Simulation summary

rhombohedral Hg2SSe2TeZn2 (11-20) (space group R3m), 8.6-Å-thick slab | GGA-PBE | E_surf: 0.07 J/m^2
tetragonal SSeSn (110) (space group I41md), 7.9-Å-thick slab | GGA-PBEsol | E_surf: 0.34 J/m^2
alpha-quartz GeO2 (0001) (space group P3121), 5.7-Å-thick slab | rigid-ion Morse (force field) | E_surf: 2.29 J/m^2
rock-salt BrNa (110), 10.5-Å-thick slab | PET-MAD-S 1.6+D3(BJ) (machine-learned potential) | E_surf: 0.43 J/m^2 [measured: BrNa (Fm-3m): surface energy = 0.178 J/m² ((001) face, extrapolated to 0 K, cleavage or contact angle)]
rhombohedral Al2O3 (11-20) (space group R-3), 7.2-Å-thick slab | SevenNet-0+D3(BJ) (machine-learned potential) | E_surf: 1.97 J/m^2 [measured: Al2O3 (phase not stated): mean surface energy = 0.905 J/m² (polycrystal)]
orthorhombic Au2Pd (001) (space group Cmcm), 6.2-Å-thick slab | LDA (remark: doubtful: it includes the strain energy of another functional's geometry) | E_surf: 1.89 J/m^2
orthorhombic Ag2Sr (110) (space group Imma), 6.2-Å-thick slab | GGA-PBE | E_surf: 0.68 J/m^2
rhombohedral FLaO (0001), 20.1-Å-thick slab | PW91 (remark: doubtful: it includes the strain energy of another functional's geometry) | E_surf: 0.79 J/m^2
AsGa (110), 12.2-Å-thick slab | r²SCAN (remark: doubtful: it includes the strain energy of another functional's geometry) | E_surf: 0.72 J/m^2 [measured: surface energy = 0.87 J/m² ((110) face, fracture energy, fracture experiments)]
trigonal C3GePb4 (11-20) (space group P3m1), 7.9-Å-thick slab | GGA-PBE | E_surf: 0.55 J/m^2
wurtzite-derived GeMgN2 (100), 8.3-Å-thick slab | r2SCAN+D3(BJ)-ATM | E_surf: 1.99 J/m^2
NiAs-type BiNi (10-10), 14.2-Å-thick slab | LDA (remark: doubtful: it includes the strain energy of another functional's geometry) | E_surf: 0.95 J/m^2
In2O3 (space group C2/m), (100) surface, 6.4 Å film | LDA (remark: doubtful: it includes the strain energy of another functional's geometry) | E_surf: 0.85 J/m^2
monoclinic GeNiPtSi (010) (space group P21/m), 7.1-Å-thick slab | LDA (remark: doubtful: it includes the strain energy of another functional's geometry) | E_surf: 1.79 J/m^2
orthorhombic CoSiV (010) (space group Pnma), 5.3-Å-thick slab | PET-OMat-S (machine-learned potential) | E_surf: 2.81 J/m^2
orthorhombic AlNbO4 (010) (space group Cmmm), 12.9-Å-thick slab | GGA-PBE (remark: doubtful: it includes the strain energy of another functional's geometry) | E_surf: 0.28 J/m^2
rhombohedral BrCl2ISr2 (11-20) (space group R3m), 7.2-Å-thick slab | PET-MAD-S 1.6 (machine-learned potential) | E_surf: 0.34 J/m^2
rhombohedral CrNaSe2 (11-20) (space group R-3m), 3.8-Å-thick slab | MACE-MPA-0 (machine-learned potential) | E_surf: 0.39 J/m^2
orthorhombic InN2Sc (010) (space group Pmmn), 9.1-Å-thick slab | SevenNet-0 (machine-learned potential) | E_surf: 0.64 J/m^2
trigonal Al2CaSi2 (11-20) (space group P-3m1), 8.3-Å-thick slab | GGA-PBEsol | E_surf: 0.99 J/m^2
Mg6SiGe2 (space group Immm), (001) surface, 13.5 Å film | PET-OMAD-S (machine-learned potential) | E_surf: 0.83 J/m^2
GeSiO4 (space group Cmmm), (100) surface, 9.2 Å film | PW91 (remark: doubtful: it includes the strain energy of another functional's geometry) | E_surf: 1.12 J/m^2
monoclinic CoIrSi2 (100) (space group P21), 13.7-Å-thick slab | GGA-PBE (remark: doubtful: it includes the strain energy of another functional's geometry) | E_surf: 2.14 J/m^2
orthorhombic KNaTe (001) (space group Pnma), 4.6-Å-thick slab | MACE-MPA-0 (machine-learned potential) | E_surf: 0.24 J/m^2
B2 RuAl (space group Pm-3m), (110) surface, 10.5 Å film | GGA-PBEsol | E_surf: 2.53 J/m^2
tetragonal N4NbTi3 (110) (space group P4/mmm), 4.3-Å-thick slab | MACE-MPA-0 (machine-learned potential) | E_surf: 1.38 J/m^2
L10 NiPd (110), 9.4-Å-thick slab | GGA-PBEsol | E_surf: 2.11 J/m^2
monoclinic CoGe (100) (space group C2/m), 11.3-Å-thick slab | GGA-PBEsol (remark: doubtful: it includes the strain energy of another functional's geometry) | E_surf: 2.00 J/m^2
orthorhombic Al4AuCu (110) (space group Cmme), 11.0-Å-thick slab | LDA (remark: doubtful: it includes the strain energy of another functional's geometry) | E_surf: 1.09 J/m^2
MgZn4Te5 (space group R3m), (11-20) surface, 8.7 Å film | r²SCAN | E_surf: 0.31 J/m^2
orthorhombic AsGa2InP2 (100) (space group Imm2), 8.1-Å-thick slab | GGA-PBEsol (remark: doubtful: it includes the strain energy of another functional's geometry) | E_surf: 0.69 J/m^2
tetragonal AlTi (100) (space group P4/nmm), 8.4-Å-thick slab | vdW-DF-cx (remark: doubtful: it includes the strain energy of another functional's geometry) | E_surf: 1.80 J/m^2